Simulation summary

Formula & Case & Method & Remark & Result \\
\hline
(101) surface of α-cristobalite SiO$_{2}$ with 4.9 Q³ silanols per nm² & reaction Mg-O-H* + SiH3(NiPr2) → Mg-O-SiH3* + HNiPr2 (next cycle's ligand exchange; following O-H* + MgCp2 → O-Mg(C5H5)* + CpH and then O-Mg(C5H5)* + H2O → O-Mg(OH)* + CpH; the grafted Mg is bonded to two O and one OH of the surface), 1.63 nm² cell & r2SCAN+rVV10 & the reference surface relaxed to a lower form; the starting fragment isn't quite the equation's; the surface rearranged as it relaxed & highest occupied level of the slab (before the step, relative to vacuum) -6.63 eV; lowest unoccupied level of the slab (before the step, relative to vacuum) -1.09 eV; highest occupied level of the slab (after the step, with any gaseous product gone, relative to vacuum) -6.88 eV; lowest unoccupied level of the slab (after the step, with any gaseous product gone, relative to vacuum) -1.36 eV \\
(100) surface of Si$_{0.5}$Ge$_{0.5}$ whose dimers each carry OH on silicon and H on germanium, on alternate sides of the row & etch step (*Ge)(*GeH)(*Si)Si(OH) + HBr(g) → (*Ge)(*Si)SiBr(OH) + *GeH2 (HBr breaking the Si-Ge dimer bond), at the Si that starts bonded to O at 1.66, Si at 2.36, Ge at 2.40 and Ge at 2.46 Å, whose 2.46 Å bond breaks, 1.22 nm² cell & r2SCAN+rVV10 & its k-points omit Γ, so the gap may be too wide; one random arrangement of the alloy & highest occupied level of the slab (before the step, relative to vacuum) -4.73 eV; lowest unoccupied level of the slab (before the step, relative to vacuum) -3.24 eV; highest occupied level of the slab (after the step, with any gaseous product gone, relative to vacuum) -4.84 eV; lowest unoccupied level of the slab (after the step, with any gaseous product gone, relative to vacuum) -3.28 eV \\
β-Si$_{3}$N$_{4}$(0001) surface with 6.0 NH$_{2}$/nm² and 6.0 NH/nm² & reaction N-H* + SiMe(OMe)3 → N-SiMe(OMe)2* + MeOH (first ligand exchange), 1.50 nm² cell & r2SCAN+rVV10 & - & highest occupied level of the slab (after the step, with any gaseous product gone, relative to vacuum) -4.23 eV; lowest unoccupied level of the slab (after the step, with any gaseous product gone, relative to vacuum) -0.53 eV; change in the cell's outward dipole (after the step, with any gaseous product gone, from the surface before the step) 0.01 e Å \\